DFT results

| formula | space group | system | theory | remark | result |
|---|---|---|---|---|---|
| CNb2SSe | P3m1 | - | TM | - | calculated VBM–CBM gap 0.00 eV |
| Cd2Zn2S3Se | Amm2 | neutral Se vacancy, 32-atom cell | DFT (r2SCAN) | - | average outward displacement of the defect's nearest neighbors -0.198 angstrom; max. displacement of host atoms 0.692 angstrom |
| Al3BaZn | I4mm | neutral Al self-interstitial (Al_i), 45-atom host supercell | rev-vdW-DF2 | - | electronic density of states near the Fermi level (within about 0.4 eV) 0.317 states/eV per atom |
| Ni5PtSe8 | I-4m2 | neutral Ni vacancy (VNi) (6-fold site), 28-atom host supercell | DFT (r2SCAN) | - | electronic density of states near the Fermi level (within about 0.4 eV) 0.589 states/eV per atom |
| S2SnZn | P63mc | - | rVV10 | - | formation energy per atom -0.66 eV/atom |
| Al3Fe2 | I4/mmm | - | DFT-PBEsol | - | K0 165 GPa |
| Mn2ZnC | P63/mmc | N substituting for C, 25% N | hybrid DFT (HSE06) | - | total magnetic moment per cell 22.09 μ_B; maximum site-projected spin moment 3.183 μ_B |
| Ni2Sn3 | P63/mmc | neutral Ni vacancy (VNi), 30-atom host supercell | hybrid DFT (HSE06) | - | electronic density of states near the Fermi level (within about 0.4 eV) 0.278 states/eV per atom |
| AlInN2 | Pmn21 | neutral N vacancy (VN) (site 2 of 4), 32-atom supercell, referenced to the pure elements | hybrid DFT (HSE06) | doubtful: it includes the strain energy of another functional's geometry | defect formation energy 2.44 eV |
| AgSr4 | Fdd2 | - | DFT (r2SCAN) | - | electronic density of states near the Fermi level (within about 0.2 eV) 0.919 states/eV per atom |
| AlB2-type B2Y | - | - | DFT (r2SCAN) | - | electronic density of states near the Fermi level (within about 0.2 eV) 0.287 states/eV per atom; average Fermi velocity 6.484 10⁵ m/s |
| CdSeTe5Zn5 | P3m1 | P replacing Se (PSe), 1 out of 4 | DFT (r2SCAN) | - | calculated widest gap in the density of states around EF 1.600 eV; calculated electronic gap between occupied and empty levels 0.000 eV |
| FrGaS2 | C2/c | (001) surface plane, thickness t = 8.2 Å | DFT (r2SCAN) | - | surface energy γ 0.43 J m⁻² |
| NiSc3Zn2 | P4/mmm | (110) surface plane, thickness t = 4.6 Å | HISS | - | electronic density of states near the Fermi level (within about 0.2 eV) 0.801 states/eV per atom |
| Pt4S5Se5Zr | Cm | - | r2SCAN+D3(BJ) | - | formation energy per atom -0.71 eV/atom |
| BiC2GeHf4 | P-6m2 | (11-20) surface plane, thickness t = 5.0 Å | hybrid DFT (HSE06) | - | electron work function 3.68 eV |